Relaxed structures from a DFT study of CoCp2 adsorbed on fluorinated bixbyite Y2O3(111), with 3.1 bridging F per nm²

They can include metastable forms and reference structures, such as a clean host or a free molecule. Learned potentials proposed many of the starting structures, and made any amorphous part.

A slab (C10CoF12H10O66Y48, net moment 1 μB), relaxed in r2SCAN+rVV10 with the first 43 atoms held:
147
Lattice="14.9658 0 0 -7.4829 12.9608 0 0 0 30" pbc="T T F"
F 4.047 0.017 5.001
F 12.923 3.493 5
F 5.474 9.456 5.006
F 0.049 6.609 5.212
F -1.782 9.61 5.212
F 1.732 9.696 5.212
O 3.622 6.319 5.573
O -3.82 6.661 5.574
O 0.197 12.935 5.573
O 10.936 0.109 5.799
O 9.258 3.16 5.781
O 2.113 3.43 5.799
O 5.593 3.358 5.781
O 7.597 6.435 5.781
O 9.4 9.412 5.8
Y -1.974 5.538 6.064
Y 3.67 8.479 6.064
Y -1.698 11.896 6.064
Y 3.773 2.04 6.223
Y 7.346 2.067 6.154
Y 11.31 2.242 6.223
Y 9.499 5.325 6.154
Y 5.602 5.561 6.154
Y 7.366 8.671 6.223
Y 0 8.637 6.348
Y 1.764 5.469 6.401
Y -3.626 8.694 6.401
Y 1.86 11.75 6.401
Y 0.272 2.369 6.498
Y -5.563 11.536 6.499
Y 5.291 12.004 6.497
O 1.866 0.789 6.745
O 13.347 1.215 6.743
O 7.237 10.947 6.746
O 5.519 0.789 7.097
O 11.52 4.381 7.097
O -0.263 4.499 7.071
O 5.409 7.783 7.095
O 3.713 10.479 7.072
O -3.451 10.934 7.072
O -1.658 7.551 7.281
O 1.77 7.746 7.28
O -0.112 10.617 7.281
O 7.581 2.32 8.295
O 5.703 5.231 8.294
O 9.164 5.402 8.295
O 11.046 1.95 8.459
O 3.651 2.414 8.459
O 7.75 8.588 8.458
O 2.034 5.141 8.615
O -4.045 8.624 8.616
O 2.01 12.149 8.615
O 0.252 2.145 8.724
O -5.748 11.665 8.726
O 5.496 12.101 8.724
Y 2.118 0.928 9.101
Y 13.1 1.364 9.099
Y 7.231 10.658 9.102
Y 5.636 1.331 9.186
Y 10.993 4.213 9.186
Y 5.818 7.41 9.185
Y 0.003 4.328 9.312
Y 7.483 4.317 9.344
Y -3.735 10.787 9.312
Y 3.731 10.799 9.309
Y 9.152 1.233 9.444
Y 3.975 4.415 9.442
Y 9.321 7.306 9.441
Y 1.869 7.259 9.501
Y -2.126 7.703 9.505
Y 0.255 10.951 9.501
O -0.259 6.496 9.878
O 1.982 9.485 9.871
O -1.723 9.93 9.875
O 4.032 0.003 10.005
O 12.944 3.483 10.002
O 5.471 9.462 10.005
O 7.217 0.072 10.162
O 11.294 6.214 10.16
O 3.935 6.67 10.16
O 5.793 3.219 10.368
O 9.28 3.405 10.369
O 7.374 6.33 10.368
O 13.194 0.88 11.334
O 1.652 1.087 11.335
O 7.6 10.981 11.336
O 9.574 0.864 11.528
O 3.446 4.231 11.524
O 9.425 7.855 11.523
O 0.276 4.174 11.558
O -4 10.626 11.56
O 3.724 11.108 11.555
O 1.64 7.384 11.806
O -1.906 7.847 11.822
O 0.272 10.694 11.807
Y -0.291 6.305 12.128
Y 2.162 9.549 12.101
Y -1.867 10.057 12.114
Y -1.752 3.173 12.207
Y 5.604 9.85 12.211
Y -3.855 12.885 12.21
Y 7.483 12.957 12.261
Y 3.659 6.367 12.388
Y -3.797 6.6 12.39
Y 0.133 12.946 12.392
Y 9.372 3.073 12.518
Y 5.46 3.305 12.517
Y 7.616 6.574 12.516
Y 11.306 0.163 12.553
Y 1.973 3.085 12.554
Y 9.169 9.702 12.555
O -2.123 5.212 12.815
O 4.013 8.516 12.831
O -1.904 12.181 12.827
O 7.372 2.205 12.883
O 9.368 5.279 12.883
O 5.704 5.471 12.882
O 3.814 1.953 13.064
O 11.365 2.32 13.065
O 7.267 8.675 13.064
F -0.051 2.032 13.409
F 5.743 11.895 13.407
F -5.695 11.982 13.407
F 2.127 5.111 13.678
F -4.143 8.545 13.694
F 1.993 12.248 13.69
C 0.589 9.509 14.81
H 1.197 10.406 14.784
C -0.067 7.277 14.904
H 2.098 7.843 14.872
C 1.061 8.146 14.871
C -0.831 9.478 14.859
H -1.476 10.346 14.928
H -0.031 6.204 15.04
C -1.228 8.105 15.004
H -2.248 7.768 15.107
Co 0.007 8.606 16.57
H 1.546 10.478 18.036
H 2.241 7.875 18.12
C 1.234 8.256 18.196
C 0.863 9.652 18.156
H -1.128 10.636 18.246
C -1.039 8.395 18.32
C -0.534 9.736 18.276
H 0.003 6.413 18.409
C 0.064 7.489 18.364
H -2.081 8.119 18.37

A slab (C10CoF12H10O66Y48, net moment 1 μB), relaxed in r2SCAN+rVV10 with the first 43 atoms held:
147
Lattice="14.9658 0 0 -7.4829 12.9608 0 0 0 30" pbc="T T F"
F 4.047 0.017 5.001
F 12.923 3.493 5
F 5.474 9.456 5.006
F 0.049 6.609 5.212
F -1.782 9.61 5.212
F 1.732 9.696 5.212
O 3.622 6.319 5.573
O -3.82 6.661 5.574
O 0.197 12.935 5.573
O 10.936 0.109 5.799
O 9.258 3.16 5.781
O 2.113 3.43 5.799
O 5.593 3.358 5.781
O 7.597 6.435 5.781
O 9.4 9.412 5.8
Y -1.974 5.538 6.064
Y 3.67 8.479 6.064
Y -1.698 11.896 6.064
Y 3.773 2.04 6.223
Y 7.346 2.067 6.154
Y 11.31 2.242 6.223
Y 9.499 5.325 6.154
Y 5.602 5.561 6.154
Y 7.366 8.671 6.223
Y 0 8.637 6.348
Y 1.764 5.469 6.401
Y -3.626 8.694 6.401
Y 1.86 11.75 6.401
Y 0.272 2.369 6.498
Y -5.563 11.536 6.499
Y 5.291 12.004 6.497
O 1.866 0.789 6.745
O 13.347 1.215 6.743
O 7.237 10.947 6.746
O 5.519 0.789 7.097
O 11.52 4.381 7.097
O -0.263 4.499 7.071
O 5.409 7.783 7.095
O 3.713 10.479 7.072
O -3.451 10.934 7.072
O -1.658 7.551 7.281
O 1.77 7.746 7.28
O -0.112 10.617 7.281
O 7.581 2.32 8.295
O 5.703 5.232 8.294
O 9.164 5.402 8.295
O 11.047 1.95 8.459
O 3.651 2.414 8.459
O 7.75 8.588 8.458
O 2.033 5.142 8.615
O -4.046 8.624 8.615
O 2.011 12.149 8.615
O 0.252 2.146 8.725
O -5.748 11.666 8.725
O 5.496 12.101 8.724
Y 2.118 0.929 9.102
Y 13.101 1.364 9.1
Y 7.231 10.659 9.101
Y 5.637 1.33 9.186
Y 10.993 4.211 9.185
Y 5.817 7.41 9.185
Y 0.005 4.328 9.313
Y 7.483 4.318 9.344
Y -3.738 10.789 9.309
Y 3.73 10.796 9.312
Y 9.152 1.232 9.443
Y 3.975 4.415 9.441
Y 9.32 7.306 9.443
Y 1.87 7.263 9.505
Y -2.129 7.701 9.502
Y 0.258 10.949 9.501
O -0.258 6.498 9.876
O 1.982 9.485 9.876
O -1.726 9.931 9.872
O 4.033 0.003 10.006
O 12.945 3.485 10.003
O 5.474 9.463 10.003
O 7.218 0.07 10.162
O 11.293 6.211 10.16
O 3.934 6.67 10.16
O 5.795 3.219 10.368
O 9.279 3.404 10.369
O 7.374 6.331 10.368
O 13.196 0.881 11.334
O 1.654 1.086 11.336
O 7.604 10.981 11.335
O 9.575 0.864 11.526
O 3.447 4.23 11.523
O 9.427 7.855 11.526
O 0.278 4.178 11.56
O -4.002 10.627 11.555
O 3.726 11.108 11.557
O 1.637 7.383 11.818
O -1.913 7.847 11.813
O 0.266 10.689 11.804
Y -0.295 6.309 12.123
Y 2.163 9.551 12.12
Y -1.871 10.055 12.099
Y -1.751 3.174 12.208
Y 5.606 9.852 12.209
Y -3.853 12.884 12.212
Y -7.482 12.957 12.262
Y 3.66 6.368 12.39
Y -3.799 6.595 12.389
Y 0.136 12.942 12.391
Y 9.371 3.071 12.517
Y 5.462 3.305 12.516
Y 7.615 6.575 12.517
Y 11.306 0.162 12.553
Y 1.977 3.085 12.556
Y 9.169 9.704 12.554
O -2.121 5.214 12.821
O 4.023 8.513 12.819
O -1.903 12.172 12.835
O 7.372 2.201 12.882
O 9.366 5.278 12.882
O 5.705 5.471 12.883
O 3.817 1.951 13.063
O 11.365 2.321 13.064
O 7.271 8.677 13.066
F -0.049 2.033 13.408
F 5.745 11.896 13.408
F -5.692 11.981 13.408
F 2.153 5.095 13.692
F -4.123 8.552 13.689
F 1.993 12.245 13.682
H -2.138 8.271 14.821
C -1.061 8.372 14.843
C -0.34 9.624 14.818
H -0.784 10.613 14.791
C -0.11 7.316 14.894
C 1.053 9.338 14.868
H -0.336 6.265 15.02
C 1.185 7.918 15.013
H 1.838 10.079 14.955
H 2.112 7.379 15.132
Co 0.037 8.616 16.567
H -1.131 10.729 18.032
H -2.323 8.313 18.091
C -0.623 9.784 18.15
C -1.262 8.489 18.183
C -0.264 7.51 18.343
C 0.997 8.187 18.326
C 0.765 9.598 18.299
H 1.521 10.366 18.287
H -0.412 6.442 18.376
H 1.965 7.71 18.382

A slab (C10CoF12H10O66Y48, net moment 1 μB), relaxed in r2SCAN+rVV10 with the first 43 atoms held:
147
Lattice="14.9658 0 0 -7.4829 12.9608 0 0 0 30" pbc="T T F"
F 4.047 0.017 5.001
F 12.923 3.493 5
F 5.474 9.456 5.006
F 0.049 6.609 5.212
F -1.782 9.61 5.212
F 1.732 9.696 5.212
O 3.622 6.319 5.573
O -3.82 6.661 5.574
O 0.197 12.935 5.573
O 10.936 0.109 5.799
O 9.258 3.16 5.781
O 2.113 3.43 5.799
O 5.593 3.358 5.781
O 7.597 6.435 5.781
O 9.4 9.412 5.8
Y -1.974 5.538 6.064
Y 3.67 8.479 6.064
Y -1.698 11.896 6.064
Y 3.773 2.04 6.223
Y 7.346 2.067 6.154
Y 11.31 2.242 6.223
Y 9.499 5.325 6.154
Y 5.602 5.561 6.154
Y 7.366 8.671 6.223
Y 0 8.637 6.348
Y 1.764 5.469 6.401
Y -3.626 8.694 6.401
Y 1.86 11.75 6.401
Y 0.272 2.369 6.498
Y -5.563 11.536 6.499
Y 5.291 12.004 6.497
O 1.866 0.789 6.745
O 13.347 1.215 6.743
O 7.237 10.947 6.746
O 5.519 0.789 7.097
O 11.52 4.381 7.097
O -0.263 4.499 7.071
O 5.409 7.783 7.095
O 3.713 10.479 7.072
O -3.451 10.934 7.072
O -1.658 7.551 7.281
O 1.77 7.746 7.28
O -0.112 10.617 7.281
O 7.581 2.32 8.295
O 5.704 5.232 8.294
O 9.164 5.402 8.295
O 11.047 1.95 8.459
O 3.651 2.414 8.459
O 7.751 8.588 8.458
O 2.034 5.141 8.615
O -4.046 8.624 8.615
O 2.011 12.149 8.616
O 0.252 2.145 8.725
O -5.748 11.666 8.725
O 5.496 12.101 8.724
Y 2.118 0.929 9.102
Y 13.101 1.364 9.1
Y 7.23 10.659 9.101
Y 5.637 1.33 9.186
Y 10.993 4.211 9.185
Y 5.817 7.41 9.185
Y 0.005 4.328 9.313
Y 7.483 4.318 9.344
Y -3.737 10.789 9.309
Y 3.73 10.796 9.312
Y 9.152 1.232 9.443
Y 3.975 4.415 9.441
Y 9.32 7.306 9.443
Y 1.87 7.263 9.504
Y -2.128 7.701 9.501
Y 0.258 10.949 9.502
O -0.258 6.498 9.876
O 1.982 9.484 9.875
O -1.726 9.93 9.872
O 4.033 0.003 10.006
O 12.945 3.485 10.003
O 5.473 9.464 10.004
O 7.218 0.07 10.162
O 11.293 6.211 10.16
O 3.934 6.67 10.16
O 5.795 3.219 10.368
O 9.279 3.404 10.369
O 7.374 6.331 10.368
O 13.197 0.881 11.334
O 1.654 1.086 11.336
O 7.604 10.98 11.335
O 9.575 0.864 11.526
O 3.447 4.229 11.522
O 9.427 7.855 11.526
O 0.279 4.177 11.56
O -4.002 10.627 11.554
O 3.725 11.108 11.558
O 1.638 7.382 11.817
O -1.912 7.846 11.812
O 0.266 10.69 11.805
Y -0.295 6.309 12.122
Y 2.163 9.549 12.12
Y -1.872 10.054 12.1
Y -1.751 3.174 12.208
Y 5.606 9.851 12.209
Y -3.853 12.884 12.211
Y -7.482 12.957 12.262
Y 3.66 6.367 12.39
Y -3.799 6.595 12.388
Y 0.136 12.942 12.392
Y 9.371 3.071 12.517
Y 5.462 3.305 12.516
Y 7.615 6.575 12.517
Y 11.306 0.163 12.553
Y 1.977 3.085 12.556
Y 9.17 9.704 12.554
O -2.12 5.215 12.821
O 4.023 8.513 12.82
O -1.903 12.171 12.835
O 7.372 2.201 12.882
O 9.367 5.278 12.882
O 5.706 5.47 12.883
O 3.817 1.951 13.063
O 11.366 2.322 13.063
O 7.271 8.677 13.066
F -0.049 2.033 13.408
F 5.745 11.896 13.408
F -5.692 11.981 13.408
F 2.154 5.094 13.692
F -4.117 8.554 13.686
F 1.994 12.253 13.686
H -2.122 8.178 14.83
C -1.05 8.318 14.848
C -0.377 9.596 14.818
H -0.856 10.568 14.793
C -0.059 7.301 14.904
C 1.027 9.364 14.858
H 1.782 10.137 14.936
H -0.241 6.242 15.033
C 1.214 7.953 15.01
H 2.162 7.451 15.127
Co 0.046 8.611 16.568
H -1.22 10.666 18.022
H -2.289 8.195 18.113
C -0.664 9.749 18.143
C -1.238 8.425 18.195
C -0.191 7.5 18.348
C 1.037 8.241 18.325
C 0.734 9.636 18.29
H 1.449 10.443 18.271
H -0.282 6.426 18.385
H 2.027 7.813 18.379

A slab (C10CoF12H10O66Y48, net moment 1 μB), relaxed in r2SCAN+rVV10 with the first 43 atoms held:
147
Lattice="14.9658 0 0 -7.4829 12.9608 0 0 0 30" pbc="T T F"
F 4.047 0.017 5.001
F 12.923 3.493 5
F 5.474 9.456 5.006
F 0.049 6.609 5.212
F -1.782 9.61 5.212
F 1.732 9.696 5.212
O 3.622 6.319 5.573
O -3.82 6.661 5.574
O 0.197 12.935 5.573
O 10.936 0.109 5.799
O 9.258 3.16 5.781
O 2.113 3.43 5.799
O 5.593 3.358 5.781
O 7.597 6.435 5.781
O 9.4 9.412 5.8
Y -1.974 5.538 6.064
Y 3.67 8.479 6.064
Y -1.698 11.896 6.064
Y 3.773 2.04 6.223
Y 7.346 2.067 6.154
Y 11.31 2.242 6.223
Y 9.499 5.325 6.154
Y 5.602 5.561 6.154
Y 7.366 8.671 6.223
Y 0 8.637 6.348
Y 1.764 5.469 6.401
Y -3.626 8.694 6.401
Y 1.86 11.75 6.401
Y 0.272 2.369 6.498
Y -5.563 11.536 6.499
Y 5.291 12.004 6.497
O 1.866 0.789 6.745
O 13.347 1.215 6.743
O 7.237 10.947 6.746
O 5.519 0.789 7.097
O 11.52 4.381 7.097
O -0.263 4.499 7.071
O 5.409 7.783 7.095
O 3.713 10.479 7.072
O -3.451 10.934 7.072
O -1.658 7.551 7.281
O 1.77 7.746 7.28
O -0.112 10.617 7.281
O 7.579 2.32 8.295
O 5.701 5.23 8.295
O 9.165 5.402 8.295
O 11.045 1.95 8.457
O 3.651 2.416 8.46
O 7.753 8.587 8.458
O 2.035 5.139 8.614
O -4.038 8.624 8.619
O 2.009 12.149 8.615
O 0.249 2.144 8.721
O -5.749 11.665 8.724
O 5.496 12.102 8.723
Y 2.115 0.931 9.097
Y 13.098 1.365 9.099
Y 7.23 10.658 9.099
Y 5.636 1.329 9.187
Y 10.992 4.214 9.186
Y 5.82 7.409 9.186
Y -0.001 4.325 9.303
Y 7.482 4.317 9.344
Y -3.74 10.789 9.309
Y 3.731 10.801 9.308
Y 9.151 1.233 9.442
Y 3.976 4.415 9.45
Y 9.325 7.306 9.442
Y 1.878 7.26 9.498
Y -2.117 7.704 9.517
Y 0.256 10.949 9.506
O -0.252 6.49 9.887
O 1.983 9.489 9.872
O -1.729 9.938 9.886
O 4.026 0.005 9.999
O 12.939 3.483 10
O 5.472 9.465 9.999
O 7.22 0.068 10.16
O 11.306 6.215 10.166
O 3.94 6.666 10.161
O 5.792 3.216 10.372
O 9.278 3.405 10.368
O 7.376 6.329 10.368
O 13.192 0.882 11.333
O 1.648 1.092 11.332
O 7.599 10.983 11.332
O 9.575 0.866 11.524
O 0.27 4.153 11.534
O 3.447 4.235 11.538
O 9.43 7.856 11.519
O -4.009 10.634 11.564
O 3.725 11.112 11.555
O 1.655 7.385 11.785
O -1.881 7.853 11.842
O 0.269 10.686 11.832
Y -0.246 6.271 12.126
Y 2.179 9.543 12.105
Y -1.895 10.081 12.114
Y -1.756 3.173 12.205
Y 5.609 9.855 12.205
Y -3.87 12.903 12.203
Y 7.479 12.958 12.261
Y 3.653 6.373 12.396
Y -3.782 6.602 12.399
Y 0.136 12.948 12.392
Y 9.37 3.075 12.518
Y 5.458 3.305 12.521
Y 7.619 6.571 12.516
Y 11.305 0.166 12.555
Y 1.962 3.088 12.553
Y 9.16 9.698 12.553
O -2.095 5.219 12.832
O 4.028 8.514 12.8
O -1.911 12.211 12.794
O 7.373 2.205 12.888
O 9.378 5.281 12.881
O 5.705 5.468 12.886
O 3.802 1.961 13.071
O 11.363 2.325 13.062
O 7.266 8.672 13.057
H -0.202 8.747 13.288
F -0.056 2.034 13.404
F 5.744 11.899 13.405
F -5.697 11.984 13.403
F 1.994 5.157 13.6
F -4.17 8.523 13.688
F 1.994 12.269 13.695
C 0.107 8.605 14.31
H -3.08 10.663 14.635
H 1.377 10.41 14.759
H -1.032 6.766 14.925
C 0.961 9.456 15.07
C -0.318 7.546 15.168
C -2.631 10.454 15.592
H -1.209 12.142 15.851
Co -0.861 9.338 16.018
H -3.541 8.508 16.163
C -1.653 11.24 16.244
C 0.397 7.664 16.405
C 1.168 8.836 16.35
C -2.882 9.324 16.418
H 1.774 9.241 17.146
H 0.298 7.002 17.25
C -1.398 10.663 17.541
C -2.172 9.495 17.655
H -0.705 11.048 18.273
H -2.177 8.808 18.486

A slab (C10CoF12H10O66Y48, net moment 1 μB), relaxed in r2SCAN+rVV10 with the first 43 atoms held:
147
Lattice="14.9658 0 0 -7.4829 12.9608 0 0 0 30" pbc="T T F"
F 4.047 0.017 5.001
F 12.923 3.493 5
F 5.474 9.456 5.006
F 0.049 6.609 5.212
F -1.782 9.61 5.212
F 1.732 9.696 5.212
O 3.622 6.319 5.573
O -3.82 6.661 5.574
O 0.197 12.935 5.573
O 10.936 0.109 5.799
O 9.258 3.16 5.781
O 2.113 3.43 5.799
O 5.593 3.358 5.781
O 7.597 6.435 5.781
O 9.4 9.412 5.8
Y -1.974 5.538 6.064
Y 3.67 8.479 6.064
Y -1.698 11.896 6.064
Y 3.773 2.04 6.223
Y 7.346 2.067 6.154
Y 11.31 2.242 6.223
Y 9.499 5.325 6.154
Y 5.602 5.561 6.154
Y 7.366 8.671 6.223
Y 0 8.637 6.348
Y 1.764 5.469 6.401
Y -3.626 8.694 6.401
Y 1.86 11.75 6.401
Y 0.272 2.369 6.498
Y -5.563 11.536 6.499
Y 5.291 12.004 6.497
O 1.866 0.789 6.745
O 13.347 1.215 6.743
O 7.237 10.947 6.746
O 5.519 0.789 7.097
O 11.52 4.381 7.097
O -0.263 4.499 7.071
O 5.409 7.783 7.095
O 3.713 10.479 7.072
O -3.451 10.934 7.072
O -1.658 7.551 7.281
O 1.77 7.746 7.28
O -0.112 10.617 7.281
O 7.581 2.32 8.295
O 5.703 5.232 8.295
O 9.163 5.402 8.295
O 11.047 1.95 8.459
O 3.651 2.415 8.459
O 7.751 8.588 8.459
O 2.035 5.141 8.614
O -4.046 8.625 8.615
O 2.01 12.147 8.616
O 0.251 2.145 8.724
O -5.748 11.666 8.725
O 5.495 12.102 8.725
Y 2.118 0.929 9.101
Y 13.099 1.365 9.101
Y 7.231 10.659 9.101
Y 5.637 1.329 9.186
Y 10.993 4.213 9.186
Y 5.82 7.411 9.185
Y 0.006 4.325 9.308
Y 7.483 4.318 9.344
Y -3.734 10.79 9.312
Y 3.728 10.797 9.313
Y 9.152 1.231 9.441
Y 3.976 4.414 9.443
Y 9.321 7.306 9.443
Y 1.876 7.263 9.501
Y -2.13 7.706 9.501
Y 0.255 10.945 9.505
O -0.257 6.496 9.871
O 1.981 9.484 9.877
O -1.725 9.931 9.876
O 4.031 0.005 10.004
O 12.945 3.487 10.005
O 5.473 9.464 10.004
O 7.219 0.068 10.161
O 11.293 6.212 10.162
O 3.937 6.67 10.159
O 5.794 3.218 10.369
O 9.278 3.405 10.368
O 7.375 6.331 10.368
O 13.196 0.885 11.336
O 1.652 1.091 11.335
O 7.602 10.983 11.335
O 9.576 0.867 11.523
O 3.447 4.232 11.526
O 9.427 7.856 11.526
O 0.278 4.178 11.554
O -4.003 10.63 11.557
O 3.723 11.109 11.561
O 1.642 7.376 11.812
O -1.91 7.842 11.803
O 0.267 10.683 11.819
Y -0.292 6.309 12.098
Y 2.164 9.546 12.123
Y -1.873 10.054 12.122
Y -1.752 3.178 12.211
Y 5.607 9.854 12.208
Y -3.855 12.886 12.209
Y 0 -0.001 12.261
Y 3.668 6.369 12.388
Y -3.796 6.604 12.39
Y 0.135 12.942 12.39
Y 9.37 3.073 12.516
Y 5.462 3.303 12.518
Y 7.618 6.576 12.517
Y 11.303 0.166 12.556
Y 1.975 3.085 12.554
Y 9.17 9.706 12.553
O -2.11 5.223 12.834
O 4.025 8.513 12.821
O -1.904 12.184 12.82
O 7.373 2.202 12.883
O 9.371 5.281 12.882
O 5.709 5.469 12.882
O 3.813 1.954 13.066
O 11.365 2.326 13.063
O 7.271 8.678 13.064
F -0.05 2.037 13.407
F 5.744 11.898 13.408
F -5.695 11.984 13.408
F 2.136 5.109 13.689
F -4.117 8.563 13.68
F 1.992 12.275 13.693
H 1.352 6.946 14.811
H -1.354 6.994 14.783
C 0.739 7.838 14.837
C -0.705 7.861 14.814
C -1.13 9.217 14.873
C 1.203 9.182 14.892
H -2.157 9.545 14.965
H 2.232 9.492 15.017
C 0.049 10.021 15.017
H 0.071 11.093 15.14
Co -0.001 8.671 16.566
H -1.433 6.723 18.038
H 1.261 6.64 18.058
C 0.662 7.532 18.162
C -0.782 7.576 18.153
C 1.145 8.844 18.336
C -1.181 8.915 18.305
H -2.193 9.287 18.305
C 0.01 9.711 18.333
H 2.179 9.149 18.361
H 0.042 10.789 18.397
